A surface Hf atom (bonded to 6 O, and to O of the adsorbate; 3.1 Å below the adsorbate-free surface's top heavy atom) beside intact adsorbed SOCl2 on amorphous HfO2 surface at a coverage of 6.7 OH per nm² (θ = 0.84 nm⁻²) was studied in HSE06 ΔSCF on r2SCAN+rVV10 geometries (remark: its lab check passed, but had no case like this; one small patch, and a learned potential made the glass; at best metastable, as a reacted form is lower; less sure for a transition metal in a compound), where its core-level Hf 4f7/2 binding-energy shift (relative to the substrate's own line) equals 0.43 eV.